1. gamma-CuTi, (110) biaxial strain, ε = -1.5%: r²SCAN lowest optical phonon at the zone centre (negative if imaginary) 174.8 cm⁻¹
2. Au2CaSrP2 [P-3m1]: PET-OMAD-S (machine-learned potential) bulk modulus 70 GPa
3. Zn2Cd2MgTe5 [Imm2]: GGA-PBEsol electron effective mass 0.09 m_e
4. CdGeN2 [R-3m]: RPA@r2SCAN formation energy 0.74 eV/atom
5. gamma-TaNO, +2.4% (100) biaxial strain, out-of-plane dimension fixed: r²SCAN mean distance to the nearest neighbour 1.960 Å, shortest distance from N to its first shell of neighbours 1.907 Å, longest distance from N to its first shell of neighbours 2.310 Å
6. Pd2ZrO6 [P-31m]: vdW-DF-cx volume 11.3 Å³/atom
7. NiPd2RuGe2 [P-4m2], ε_[001] = +1.5%, uniaxial: r²SCAN lattice constant a 3.653 Å, lattice constant c 6.486 Å, density 9.936 g/cm³, mean distance to the nearest neighbour 2.440 Å, shortest distance from Ru to its first shell of neighbours 2.429 Å, longest distance from Ru to its first shell of neighbours 2.583 Å
8. MgBaTe2 [R-3m]: rMS-RPBEl electron effective mass 0.41 m_e